Simulation summary

Within r2SCAN+rVV10, the band of the symmetric Si-C stretch of CH3 bonded to Si (mixed with the symmetric Si-O stretch of O bonded to two Si; one mode per cell) at the reacting site before the step O-SiMe3* + AlMe3 → O-AlMe2* + SiMe4 (earlier: SiMe3(NMe2) binds at O-H and loses NMe2 as HNMe2) on SiO₂(101) (α-cristobalite, 4.9 single silanols/nm²) (lateral cell size 1.6 nm²) is found to have an average length of the stretching bonds of 1.860 angstrom and an axial component of the bond's Cartesian interatomic force constant of 15.3 eV/Å².